Calculated properties

Crystal; Space group; Functional; Mean distance from the Cs site to its 7 nearest neighbours [Å]
PbCs2Cl4; C2/m, no. 12; DFT-PBEsol; 3.501